Calculated properties

mBJ gives Ba3As2S8 (P-3m1, no. 164) (under biaxial strain of +1.5% in the (0001) plane, other dimensions fixed) a mean electron mass of 0.51 m_e.
HISS predicts that Nb2Re2S7Te (Pm, no. 6) (+1% uniaxial deformation along [010]) has a mean electron mass of 0.84 m_e.
GGA-PBEsol predicts that MoSe2 (P-6m2, no. 187) has a mean electron mass of 0.65 m_e. When MoSe2 (P63/mmc) is measured, the electron mass is 0.8 m_e (monolayer).
GGA-PBEsol gives ScHfNO2 (Imma, no. 74) (at 2.5 GPa) a mean electron mass of 0.30 m_e.
r²SCAN gives Zr2Mo3WO16 (P1, no. 1) a mean electron mass of 1.82 m_e.
AM05 predicts that In3Al3P4As2 (P3m1) (+1% biaxial strain in the (0001) plane) has a mean electron mass of 0.09 m_e.
mBJ predicts that BeMnO2 (I-42d) (remark: not the ground state) has a mean electron mass of 0.46 m_e.
rVV10 gives C4H12Si (Pnma) (at 4 GPa) a mean electron mass of 0.59 m_e.
HSE gives La2ScGaO6 (C2/m) a mean electron mass of 0.79 m_e.
r²SCAN+D3(BJ) gives C10H9BrN2O (P-1, no. 2) a mean electron mass of 2.90 m_e.
GLLB-SC predicts that CSe2 (P4_2/mnm, no. 136) has a mean electron mass of 1.13 m_e.
rVV10 gives C7H4NiO2S7 (C2/c, no. 15) a mean electron mass of 4.48 m_e.
HSE predicts that BaMg2P2 (I4/mmm, no. 139) has a mean electron mass of 0.30 m_e.
HSEsol gives C8H9NSe (P-1, no. 2) (+1.5% biaxial strain parallel to (001)) a mean electron mass of 1.23 m_e.
HSE predicts that changchengite (IrBiS) has a mean electron mass of 1.05 m_e.
GGA-PBEsol predicts that Mg4Mo3WN8 (Imm2, no. 44) (under biaxial strain of -3% in the (001) plane, other dimensions fixed) has a mean electron mass of 0.57 m_e.